CuAl3 (P4/mmm), In substituting for Al (next to 12 Al), 1 in 24 by DFT-LDA → average DOS within approximately ±0.4 eV of the Fermi level 0.339 states/eV per atom
SiC (Pm), N substituting for C (site 2 of 6), 1 in 12 by GFN1-xTB (tight binding) → average DOS within approximately ±0.4 eV of the Fermi level 0.054 states/eV per atom
tetragonal Mn2BaP2 (I4/mmm, #139), Se_P, 1 out of 10 by revPBE → average DOS within approximately ±0.4 eV of the Fermi level 0.686 states/eV per atom, spin polarisation of the electronic states near the Fermi level -30.56 %, total magnetization of the cell 14.81 μ_B, largest on-site spin moment 1.543 μ_B
monoclinic ordered WSe0.75Te1.25 (Pm, #6), Sb_Te (site 4 of 5), Sb doping level: 20% by r²SCAN+rVV10 → average DOS within approximately ±0.4 eV of the Fermi level 0.336 states/eV per atom
cubic cadmium oxide (CdO) (Fm-3m, #225), Sb_Cd, 1 out of 16 by DFT-LDA → average DOS within approximately ±0.4 eV of the Fermi level 0.056 states/eV per atom
TaVN2 (Amm2) by r²SCAN+rVV10 → average DOS within approximately ±0.4 eV of the Fermi level 0.120 states/eV per atom
rhombohedral Ge4Si3C (R3m, #160) by r2SCAN meta-GGA → average DOS within approximately ±0.4 eV of the Fermi level 0.085 states/eV per atom
WTi3C4 (R-3m), V substituting for Ti (site 1 of 2), 8.33% V by r2SCAN meta-GGA → average DOS within approximately ±0.4 eV of the Fermi level 0.299 states/eV per atom